According to DFT (r2SCAN), AlMnY3S7 [P63] has a square root of the c-axis mean-square displacement (MSD) of Y at 298 K of 0.092 angstrom, a √⟨u_⊥c²⟩ of Y at 298 K of 0.092 angstrom, a square root of the c-axis mean-square displacement (MSD) of Mn at 298 K of 0.093 angstrom, a √⟨u_⊥c²⟩ of Mn at 298 K of 0.100 angstrom, a square root of the c-axis mean-square displacement (MSD) of Al at 298 K of 0.076 angstrom and a √⟨u_⊥c²⟩ of Al at 298 K of 0.092 angstrom.
At the DFT (r2SCAN) level, rhombohedral LaOF shows a square root of the c-axis mean-square displacement (MSD) of La at 298 K of 0.068 angstrom, a √⟨u_⊥c²⟩ of La at 298 K of 0.067 angstrom, a square root of the c-axis mean-square displacement (MSD) of O at 298 K of 0.084 angstrom, a √⟨u_⊥c²⟩ of O at 298 K of 0.082 angstrom, a square root of the c-axis mean-square displacement (MSD) of F at 298 K of 0.093 angstrom and a √⟨u_⊥c²⟩ of F at 298 K of 0.096 angstrom.
According to DFT (r2SCAN), LaZnPO [P4/nmm] has a square root of the c-axis mean-square displacement (MSD) of La at 298 K of 0.080 angstrom, a √⟨u_⊥c²⟩ of La at 298 K of 0.072 angstrom, a square root of the c-axis mean-square displacement (MSD) of Zn at 298 K of 0.107 angstrom, a √⟨u_⊥c²⟩ of Zn at 298 K of 0.096 angstrom, a square root of the c-axis mean-square displacement (MSD) of P at 298 K of 0.089 angstrom and a √⟨u_⊥c²⟩ of P at 298 K of 0.088 angstrom.
According to DFT (r2SCAN), LaIn<sub>2</sub> [Imma] has an rms vibrational amplitude of La in the a direction at 298 K of 0.096 angstrom, a u<sub>rms</sub>(La) along b at 298 K of 0.087 angstrom, a square root of the c-axis mean-square displacement (MSD) of La at 298 K of 0.100 angstrom, an rms vibrational amplitude of In in the a direction at 298 K of 0.096 angstrom, a u<sub>rms</sub>(In) along b at 298 K of 0.123 angstrom and a square root of the c-axis mean-square displacement (MSD) of In at 298 K of 0.108 angstrom.
According to r²SCAN+U, Ba<sub>2</sub>Ni<sub>3</sub>O<sub>8</sub> [C2/m] has an rms vibrational amplitude of Ba in the a direction at 298 K of 0.084 angstrom, a u<sub>rms</sub>(Ba) along b at 298 K of 0.089 angstrom, a square root of the c-axis mean-square displacement (MSD) of Ba at 298 K of 0.086 angstrom, an rms vibrational amplitude of Ni in the a direction at 298 K of 0.075 angstrom, a u<sub>rms</sub>(Ni) along b at 298 K of 0.063 angstrom and a square root of the c-axis mean-square displacement (MSD) of Ni at 298 K of 0.063 angstrom.
At the DFT (r2SCAN) level, Sr6YSc(BO3)6 [R-3] shows a square root of the c-axis mean-square displacement (MSD) of Sr at 298 K of 0.085 angstrom, a √⟨u_⊥c²⟩ of Sr at 298 K of 0.088 angstrom, a square root of the c-axis mean-square displacement (MSD) of Y at 298 K of 0.069 angstrom, a √⟨u_⊥c²⟩ of Y at 298 K of 0.075 angstrom, a square root of the c-axis mean-square displacement (MSD) of Sc at 298 K of 0.066 angstrom and a √⟨u_⊥c²⟩ of Sc at 298 K of 0.072 angstrom.
At the DFT (r2SCAN) level, Gd3RuO7 [Cmc21] shows an rms vibrational amplitude of Gd in the a direction at 298 K of 0.069 angstrom, a u<sub>rms</sub>(Gd) along b at 298 K of 0.088 angstrom, a square root of the c-axis mean-square displacement (MSD) of Gd at 298 K of 0.067 angstrom, an rms vibrational amplitude of Ru in the a direction at 298 K of 0.053 angstrom, a u<sub>rms</sub>(Ru) along b at 298 K of 0.071 angstrom and a square root of the c-axis mean-square displacement (MSD) of Ru at 298 K of 0.051 angstrom.
At the r²SCAN+rVV10 level, CuInTeS [Cc] shows an rms vibrational amplitude of Te in the a direction at 298 K of 0.106 angstrom, a u<sub>rms</sub>(Te) along b at 298 K of 0.103 angstrom, a square root of the c-axis mean-square displacement (MSD) of Te at 298 K of 0.107 angstrom, an rms vibrational amplitude of S in the a direction at 298 K of 0.107 angstrom, a u<sub>rms</sub>(S) along b at 298 K of 0.104 angstrom and a square root of the c-axis mean-square displacement (MSD) of S at 298 K of 0.106 angstrom.
According to r²SCAN+rVV10, Ba<sub>2</sub>SeS [Pmmn] has an rms vibrational amplitude of Ba in the a direction at 298 K of 0.099 angstrom, a u<sub>rms</sub>(Ba) along b at 298 K of 0.102 angstrom, a square root of the c-axis mean-square displacement (MSD) of Ba at 298 K of 0.100 angstrom, an rms vibrational amplitude of Se in the a direction at 298 K of 0.105 angstrom, a u<sub>rms</sub>(Se) along b at 298 K of 0.102 angstrom and a square root of the c-axis mean-square displacement (MSD) of Se at 298 K of 0.104 angstrom.
According to DFT (r2SCAN), Na2ZnPt2O6 [C2/m] has an rms vibrational amplitude of Pt in the a direction at 298 K of 0.052 angstrom, a u<sub>rms</sub>(Pt) along b at 298 K of 0.054 angstrom, a square root of the c-axis mean-square displacement (MSD) of Pt at 298 K of 0.069 angstrom, an rms vibrational amplitude of O in the a direction at 298 K of 0.073 angstrom, a u<sub>rms</sub>(O) along b at 298 K of 0.075 angstrom and a square root of the c-axis mean-square displacement (MSD) of O at 298 K of 0.082 angstrom.
At the DFT (r2SCAN) level, CaZnPF [P4/nmm] shows a square root of the c-axis mean-square displacement (MSD) of F at 298 K of 0.101 angstrom and a √⟨u_⊥c²⟩ of F at 298 K of 0.095 angstrom.
According to DFT (r2SCAN), ZrO<sub>2</sub> [Pnma] has an rms vibrational amplitude of Zr in the a direction at 298 K of 0.057 angstrom, a u<sub>rms</sub>(Zr) along b at 298 K of 0.054 angstrom, a square root of the c-axis mean-square displacement (MSD) of Zr at 298 K of 0.056 angstrom, an rms vibrational amplitude of O in the a direction at 298 K of 0.070 angstrom, a u<sub>rms</sub>(O) along b at 298 K of 0.068 angstrom and a square root of the c-axis mean-square displacement (MSD) of O at 298 K of 0.068 angstrom.
At the DFT (r2SCAN) level, YIrSn [Pnma] shows an rms vibrational amplitude of Y in the a direction at 298 K of 0.085 angstrom, a u<sub>rms</sub>(Y) along b at 298 K of 0.089 angstrom, a square root of the c-axis mean-square displacement (MSD) of Y at 298 K of 0.085 angstrom, an rms vibrational amplitude of Ir in the a direction at 298 K of 0.089 angstrom, a u<sub>rms</sub>(Ir) along b at 298 K of 0.077 angstrom and a square root of the c-axis mean-square displacement (MSD) of Ir at 298 K of 0.081 angstrom.
At the DFT (r2SCAN) level, ZnSb2O4 [P42/mbc] shows a square root of the c-axis mean-square displacement (MSD) of Zn at 298 K of 0.083 angstrom, a √⟨u_⊥c²⟩ of Zn at 298 K of 0.119 angstrom, a square root of the c-axis mean-square displacement (MSD) of Sb at 298 K of 0.100 angstrom, a √⟨u_⊥c²⟩ of Sb at 298 K of 0.113 angstrom, a square root of the c-axis mean-square displacement (MSD) of O at 298 K of 0.095 angstrom and a √⟨u_⊥c²⟩ of O at 298 K of 0.138 angstrom.
According to r²SCAN+U, CoGeO<sub>3</sub> [C2/c] has an rms vibrational amplitude of Co in the a direction at 298 K of 0.083 angstrom, a u<sub>rms</sub>(Co) along b at 298 K of 0.071 angstrom, a square root of the c-axis mean-square displacement (MSD) of Co at 298 K of 0.069 angstrom, an rms vibrational amplitude of Ge in the a direction at 298 K of 0.063 angstrom, a u<sub>rms</sub>(Ge) along b at 298 K of 0.067 angstrom and a square root of the c-axis mean-square displacement (MSD) of Ge at 298 K of 0.064 angstrom.
According to r²SCAN+rVV10, PbS [Pnma] has an rms vibrational amplitude of Pb in the a direction at 298 K of 0.128 angstrom, a u<sub>rms</sub>(Pb) along b at 298 K of 0.129 angstrom, a square root of the c-axis mean-square displacement (MSD) of Pb at 298 K of 0.137 angstrom, an rms vibrational amplitude of S in the a direction at 298 K of 0.123 angstrom, a u<sub>rms</sub>(S) along b at 298 K of 0.120 angstrom and a square root of the c-axis mean-square displacement (MSD) of S at 298 K of 0.130 angstrom.
According to DFT (r2SCAN), C14 Laves phase TaFe<sub>2</sub> has a square root of the c-axis mean-square displacement (MSD) of Ta at 298 K of 0.065 angstrom, a √⟨u_⊥c²⟩ of Ta at 298 K of 0.065 angstrom, a square root of the c-axis mean-square displacement (MSD) of Fe at 298 K of 0.060 angstrom and a √⟨u_⊥c²⟩ of Fe at 298 K of 0.061 angstrom.
According to DFT (r2SCAN), Ba<sub>2</sub>Si [Pnma] has an rms vibrational amplitude of Ba in the a direction at 298 K of 0.146 angstrom, a u<sub>rms</sub>(Ba) along b at 298 K of 0.149 angstrom, a square root of the c-axis mean-square displacement (MSD) of Ba at 298 K of 0.140 angstrom, an rms vibrational amplitude of Si in the a direction at 298 K of 0.140 angstrom, a u<sub>rms</sub>(Si) along b at 298 K of 0.138 angstrom and a square root of the c-axis mean-square displacement (MSD) of Si at 298 K of 0.136 angstrom.
According to DFT (r2SCAN), Na<sub>5</sub>NpO<sub>6</sub> [C2/m] has an rms vibrational amplitude of Na in the a direction at 298 K of 0.138 angstrom, a u<sub>rms</sub>(Na) along b at 298 K of 0.105 angstrom, a square root of the c-axis mean-square displacement (MSD) of Na at 298 K of 0.138 angstrom, an rms vibrational amplitude of Np in the a direction at 298 K of 0.068 angstrom, a u<sub>rms</sub>(Np) along b at 298 K of 0.066 angstrom and a square root of the c-axis mean-square displacement (MSD) of Np at 298 K of 0.071 angstrom.
At the r²SCAN+U level, MnBO<sub>3</sub> [C2/c] shows an rms vibrational amplitude of Mn in the a direction at 298 K of 0.066 angstrom, a u<sub>rms</sub>(Mn) along b at 298 K of 0.056 angstrom, a square root of the c-axis mean-square displacement (MSD) of Mn at 298 K of 0.070 angstrom, an rms vibrational amplitude of B in the a direction at 298 K of 0.069 angstrom, a u<sub>rms</sub>(B) along b at 298 K of 0.060 angstrom and a square root of the c-axis mean-square displacement (MSD) of B at 298 K of 0.076 angstrom.
At the DFT (r2SCAN) level, Sr<sub>4</sub>NF<sub>5</sub> [Immm] shows an rms vibrational amplitude of Sr in the a direction at 298 K of 0.084 angstrom, a u<sub>rms</sub>(Sr) along b at 298 K of 0.087 angstrom, a square root of the c-axis mean-square displacement (MSD) of Sr at 298 K of 0.094 angstrom, an rms vibrational amplitude of N in the a direction at 298 K of 0.083 angstrom, a u<sub>rms</sub>(N) along b at 298 K of 0.088 angstrom and a square root of the c-axis mean-square displacement (MSD) of N at 298 K of 0.106 angstrom.
According to r²SCAN+rVV10, SrLaAsTe [R3m] has a square root of the c-axis mean-square displacement (MSD) of Te at 298 K of 0.092 angstrom and a √⟨u_⊥c²⟩ of Te at 298 K of 0.097 angstrom.
According to r²SCAN+rVV10, AgI [P63mc] has a square root of the c-axis mean-square displacement (MSD) of Ag at 298 K of 0.196 angstrom, a √⟨u_⊥c²⟩ of Ag at 298 K of 0.209 angstrom, a square root of the c-axis mean-square displacement (MSD) of I at 298 K of 0.163 angstrom and a √⟨u_⊥c²⟩ of I at 298 K of 0.182 angstrom.
According to DFT (r2SCAN), ZrIr<sub>3</sub>B<sub>4</sub> [P6<sub>3</sub>/m] has a square root of the c-axis mean-square displacement (MSD) of Zr at 298 K of 0.055 angstrom, a √⟨u_⊥c²⟩ of Zr at 298 K of 0.054 angstrom, a square root of the c-axis mean-square displacement (MSD) of Ir at 298 K of 0.054 angstrom, a √⟨u_⊥c²⟩ of Ir at 298 K of 0.055 angstrom, a square root of the c-axis mean-square displacement (MSD) of B at 298 K of 0.075 angstrom and a √⟨u_⊥c²⟩ of B at 298 K of 0.077 angstrom.